Computed values

PBEsol+DMFT gives TiCoGe (space group P6̄2m) (+3.6% (0001) biaxial strain, out-of-plane dimension fixed) a maximum long-time d-shell magnetic moment in the paramagnetic phase of 0.353 μ_B, a maximum instantaneous local moment of a d shell of 1.620 μ_B and a QP mass enhancement of 1.494.
OFR2 gives Sc₂RuIr (space group P4/mmm) (cell parameters taken from Sc₂RuNi) a ⟨vF⟩ of 6.932 10⁵ m/s.
r²SCAN+rVV10 gives LuNi₂Si₂ (space group I4/mmm) a volume of 14.1 Å^3/atom.
GFN1-xTB (tight binding) predicts that MoSSe (space group Cm) (under biaxial strain of +0.75% in the (100) plane) (remark: doubtful: it relaxed to a cell whose proportions differ from the given one's by over 8%) has a volume of 19.1 Å^3/atom.